PBEsol gives MnFeTi4O8 (space group F-43m) an electronic density of states near the Fermi level (within about 0.4 eV) of 0.631 states/eV per atom, a spin polarization ratio near the Fermi energy of -39.10 %, a largest atomic spin magnetic moment of 4.165 μ_B and an alloy formation enthalpy from the Fd-3m parent compounds MnTi2O4 and FeTi2O4 of -2.445 meV atom⁻¹.
PBE gives Cu replacing Pt (6-fold site) in rhombohedral Pt2KSe3 (space group R-3m) (substituted fraction x = 1/8) an a-axis lattice constant of 7.516 angstrom, a c-axis lattice parameter of 19.66 angstrom, a mean dopant-site bond length (CN = 6) of 2.549 angstrom and a change in cell volume per atom of -0.603 %.
LDA (VWN) gives rhombohedral GeSb2STe3 (space group R3m) (remark: doubtful: the gap is so narrow that the bands may be inverted) a conduction-band effective mass of 0.14 m₀.
HSE06@PBE gives an ultrathin sheet of 3R-MoSe2 (N = 2 layers) (remark: doubtful) an EA of 3.61 eV.
r2SCAN+rVV10 predicts that the (0001) surface of trigonal Mo2W (space group P-3m1) (slab thickness = 10.9 Å) has an electronic density of states near the Fermi level (within about 0.2 eV) of 0.622 states/eV per atom.
HSEsol predicts that neutral antisite As on the Al sublattice (site 2 of 2) in trigonal Al2GaAs3 (space group P3m1) (supercell of 24 atoms) has a calculated E_LUMO − E_HOMO of 0.207 eV.
PBEsol gives the (0001) surface of C40 Sn2Hf (slab thickness = 7.7 Å) a work function φ of 4.11 eV.
LDA predicts that the (11-20) surface of hexagonal AlTi2N (space group P6_3/mmc) (slab thickness = 6.0 Å) has an electronic density of states near the Fermi level (within about 0.2 eV) of 0.718 states/eV per atom.
r2SCAN predicts that the (10-10) surface of Sc2CO (space group R-3m) (5.6 Å film) has an electronic density of states near the Fermi level (within about 0.2 eV) of 0.482 states/eV per atom.
PBEsol predicts that the (10-10) surface of hexagonal Mn2P (space group P-62m) (slab thickness = 20.8 Å) has an average nearest-neighbor distance ⟨dNN⟩ of 2.286 angstrom, a distance between the top and bottom atomic planes of the slab of 19.36 angstrom and a min. internuclear distance of 2.217 angstrom.
PBEsol predicts that a neutral single vacancy in hexagonal-diamond Ge (supercell of 48 atoms) has a mean radial shift ⟨Δr⟩ of the defect's first neighbours (negative if inward) of -0.430 angstrom and a largest displacement of a host atom of 0.490 angstrom.
PBE+D3(BJ) predicts that InGa3Se4 (space group P3m1) has an a-axis lattice constant of 3.836 angstrom and a c-axis lattice parameter of 16.10 angstrom.
PBE gives neutral antisite Ga on the P sublattice in CuAu-ordered GaInP2 (space group P-4m2) (32-site supercell, all Δμ = 0 relative to the elemental phases) an E_form of 2.16 eV.
PBEsol gives Bi replacing Se (6-fold site) in a sheet of LiSbSe2 (substituted fraction x = 1/16) an a-axis lattice constant of 3.965 angstrom, a distance between the outermost atomic planes of 8.932 angstrom, a mean dopant-site bond length (CN = 6) of 2.994 angstrom and a change in the in-plane area per atom of 0.104 %.
BLYP gives a (100)-oriented film of PtNi (~9 Å thick ({111} of the parent cubic lattice)) an electronic density of states near the Fermi level (within about 0.2 eV) of 1.633 states/eV per atom, a spin polarization ratio near the Fermi energy of -66.62 % and a largest atomic spin magnetic moment of 0.822 μ_B.
RPBE predicts that the (0 1 0) surface of monoclinic CoZr2P (space group P2_1/m) (slab thickness = 7.3 Å) (remark: doubtful: it includes the strain energy of another functional's geometry) has a surface energy γ of 1.87 J/m2.
PBE+D3(BJ) predicts that the (11-20) surface of rhombohedral InBP2 (space group R3m) (slab thickness = 5.4 Å) has an EA of 4.04 eV.
HSE06@PBE predicts that tetragonal PbF2 (space group P4_12_12) has a calculated direct gap Eg,dir of 5.519 eV. Measurements on PbF2 (CaF2 type, Fm-3m) find a band gap of 5.0 eV (approximate).
PBE gives the (11-20) surface of trigonal AlNbHfC (space group P-3m1) (slab thickness = 6.4 Å) a surface energy γ of 2.36 J/m2.
WC predicts that trigonal SrBa2Si6N2O12 (space group P3) (remark: doubtful: it includes the strain energy of another functional's geometry) has an alloy formation enthalpy from the P-3 parent compounds Ba3Si6N2O12 and Sr3Si6N2O12 of 1.200 meV atom⁻¹.
PBE+D3 gives rhombohedral InAlGa2O6 (space group R3) (remark: doubtful) a hole conductivity effective mass (directional harmonic mean) of 1.524 m₀.
r2SCAN+rVV10 gives the (001) surface of CdO (space group Fm-3m) (4.7 Å film) a surface energy γ of 0.96 J/m2. When CdO (Fm-3m) is measured, the mean surface energy is 0.5 J/m² (rough surface enthalpy from heat of dissolution of powder, heat of solution calorimetry).
BLYP gives neutral antisite Au on the Pt sublattice in hexagonal AuPtBa2As2 (space group P-6m2) (supercell of 24 atoms) an electronic density of states near the Fermi level (within about 0.4 eV) of 0.250 states/eV per atom.
rSCAN gives tetragonal CsO2 (remark: doubtful) an electronic density of states near the Fermi level (within about 0.4 eV) of 1.334 states/eV per atom.